r2SCAN with HSE06 band edges run on boron carbide (Cm), Mn_i center (remark: a lower state may be missing; less sure for a partly filled d or f shell; the host's gap may be too narrow) finished: (-/2-) charge transition level above the VBM = 3.36 eV, (-/2-) charge transition level below the CBM = 0.44 eV
PBEsol ΔSCF on r2SCAN+rVV10 geometries run on hydroxylated monoclinic HfO2(-111), with 2.3 terminal OH and 2.3 bridging OH per nm², N atom (in C4H12N2Sn; bonded to 2 C and Sn, and to Hf of the surface) of the adsorbed product of the step O-H* + O-Sn(NMe2)3* → (O)2Sn(NMe2)2* + HNMe2 (earlier: Sn(NMe2)4 binds at O-H and loses NMe2 as HNMe2), coverage 0.76 per nm² (remark: not checked against measurements; the product may have lower forms) finished: nitrogen 1s binding energy minus that of nitrogen bonded to 2 carbon atoms and one tin atom in gaseous Sn(NMe2)4 = 0.22 eV